First-principles data

Ti2CoSb (space group P21/m) by DFT-r2SCAN => Debye temperature from elastic constants 384.8 K
Ca₂ScAg₄Ge₃ (space group P4̄m2, #115) by MACE-MPA-0 (machine-learned potential) => arithmetic mean of the Voigt and Reuss shear moduli 21.51 GPa, modulus of elasticity (Hill average) 57.29 GPa, stiffness matrix element C11 76.23 GPa, stiffness matrix element C12 43.88 GPa, stiffness matrix element C13 46.18 GPa, stiffness matrix element C33 87.79 GPa